First-principles data

CaIrGa6 (P4/mmm) / LAK (remark: doubtful: it includes the strain energy of another functional's geometry) / energy of formation -0.42 eV/atom
ε-FeSi-type nickel monosilicide, In_Si center, 1/16 substitution / r²SCAN-L (remark: doubtful: it includes the strain energy of another functional's geometry) / substitution energy 0.64 eV
Lu2Ru2O7 (Fd-3m), Mo substituting for Ru, 1 in 8 / DFT-HSE06 / density of states within about 0.4 eV of the Fermi level 0.113 states/eV per atom / spin polarisation near the Fermi level -95.66 % / net spin moment of the cell 14 μB / largest spin moment on one atom 1.365 μB
La₄IrRh₃Au₂ (Cm, #8) / DFT-PBEsol / energy of formation -0.67 eV/atom
(0001) Au₈AgZn₆ surface (R3̄, #148), 10.6 Å thick layer / DFT-HSE06 (remark: doubtful: it includes the strain energy of another functional's geometry) / surface energy 0.67 J/m2
SrAgVTe₃ (P2₁/m, #11), neutral vanadium-on-Ag antisite, 24-atom supercell, referenced to the pure elements / DFT-r2SCAN / defect formation energy -0.53 eV
(100) HfZrAg surface (P4/nmm, #129), 7.7 Å thick layer / DFT-PBEsol / surface energy 1.83 J/m2
LaAuZnAs2 (P3m1) / vdW-DF-C09 / density of states within about 0.4 eV of the Fermi level 0.112 states/eV per atom
Ga4TeSeS2, Sb substituting for Se in a sheet, 1 in 4 / DFT-r2SCAN (remark: doubtful) / electron affinity 5.21 eV
NbSnPt₂S₈ (C2/m, #12), Sn_Pt[0] center, 24-atom supercell, referenced to the pure elements / optB88-vdW (remark: doubtful: the cells may differ in a second way, such as a distortion that only some of them made, so their differences needn't come from the stated change) / defect formation energy 0.01 eV
(101̄0) CaVGe₃ surface (P6₃/mmc, #194), 15.9 Å thick layer / DFT-r2SCAN / surface energy 0.97 J/m2
Cs2RhF4Cl2 (I4/mmm), (100) surface, 13.8 Å film / r²SCAN+D3(BJ)-ATM / electron affinity 6.34 eV
spinel Yb₂MnSe₄, V_Mn[0] center, supercell of 28 atoms / DFT-r2SCAN (remark: 4f moments left out) / density of states within about 0.4 eV of the Fermi level 0.324 states/eV per atom / spin polarisation near the Fermi level 53.83 % / net spin moment of the cell 13.01 μB / largest spin moment on one atom 4.234 μB
Sc₄Pd₂CuGa (R3̄m, #166), Al_Ga center, 1/4 substitution / DFT-PBEsol / density of states within about 0.4 eV of the Fermi level 0.716 states/eV per atom
GaAlAsSb (P3m1, #156), Bi_Sb center (next to 4 Ga), 1/9 substitution / AM05 (remark: doubtful: it includes the strain energy of another functional's geometry) / substitution energy 0.49 eV
(100) Ca₂Ir₂Ga surface (Immm, #71), 4.0 Å thick layer / DFT-r2SCAN / calculated band gap 0.00 eV
HfPt₃Se₅Te₃ (P3m1, #156), V_Te[0] center (site 2 of 3), 36-atom supercell, referenced to the pure elements / PET-OMat-S (machine-learned potential) (remark: doubtful: it includes the strain energy of another functional's geometry) / defect formation energy 2.26 eV
ScNi, (110) surface slab, t ≈ 9 Å, outermost Ni atoms replaced with Cu / DFT-PBEsol / density of states within about 0.2 eV of the Fermi level 0.959 states/eV per atom
KLiPdCl₆ (P312, #149), Clᵢ[0] center, supercell of 27 atoms / DFT-HSE06 / calculated widest gap near the Fermi level 1.591 eV / calculated gap between filled and empty levels 0.091 eV / net spin moment of the cell 1 μB / largest spin moment on one atom 0.288 μB
Ca2ScPt7P3 (I-4m2), neutral Pt-on-P antisite (4-fold site), 26-atom cell, from the pure elements / r²SCAN+D3(BJ)-ATM (remark: doubtful: it includes the strain energy of another functional's geometry) / defect formation energy 3.06 eV
NiV₂S₄ (P1̄, #2), Ti_V center, 1/10 substitution / optB88-vdW (remark: doubtful: it includes the strain energy of another functional's geometry) / substitution energy -1.04 eV
Ta₃W₂Mo₄ (P3̄m1, #164) / DFT-r2SCAN / density of states within about 0.4 eV of the Fermi level 0.472 states/eV per atom
La₂Ir₃RhSi₄ (P4̄m2, #115) / DFT-PBEsol / density of states within about 0.4 eV of the Fermi level 0.430 states/eV per atom
ScInS₂ (P6₃/mmc, #194) / PET-OMat-S (machine-learned potential) / volume 22.8 Å³/atom
(101̄1) nickel surface (R3̄m, #166), 10.5 Å thick layer / DFT-PBEsol / density of states within about 0.2 eV of the Fermi level 1.808 states/eV per atom / spin polarisation near the Fermi level -81.56 % / largest spin moment on one atom 0.725 μB
RhPtGa₄ (P4/mmm, #123), V_Rh[0] center, 48-atom supercell, referenced to the pure elements / DFT-PBEsol (remark: doubtful) / defect formation energy 1.45 eV
(100) CdHgS₂ surface (Pna2₁, #33), 10.8 Å thick layer / sX-LDA / ionization energy 6.36 eV
(010) TiMo surface (Pmmn, #59), 4.4 Å thick layer / DFT-r2SCAN / mean distance to the nearest neighbour 2.527 Å / distance between the film's outermost nuclei 2.130 Å / shortest distance between two atoms 2.427 Å
Ba3In2Bi4 (C2/m), (010) surface, 9.8 Å film / optB88-vdW / work function 3.52 eV
Ti4InGeN2 (P-6m2) / optB88-vdW / density of states within about 0.4 eV of the Fermi level 0.568 states/eV per atom
GeSi11 (P31m), neutral Si vacancy (site 5 of 5), 36-atom cell, Si-rich / DFT-PBEsol / defect formation energy 3.15 eV
(101) AgCu₉ surface (P4/mmm, #123), 10.2 Å thick layer / HSEsol / work function 4.37 eV